Formula & Space group & Theory & Result \\
\hline
Zr$_{2}$Co$_{2}$Ga & C2/c, monoclinic & r²SCAN & average cobalt spin moment with its induced spin polarisation included 0.55 μB \\
Y2NiSn4 & Amm2 & r²SCAN & C$_{11}$ 133 GPa; C$_{12}$ 41.3 GPa; C$_{13}$ 58.5 GPa; C$_{22}$ 123 GPa; C$_{23}$ 55.3 GPa; C$_{33}$ 94.3 GPa \\